Simulation summary

compound & space group & case & theory & binding energy E$_{bind}$ of the lowest momentum-direct exciton [eV] & lowest bright exciton energy [eV] & n at 589 nm including e–h interaction \\
\hline
TlHF$_{2}$ & R$\bar{3}$m, No. 166 & uniaxial strain ε = -1% along [0001] & HSE06+BSE & 1.043 & 4.456 & 1.816 \\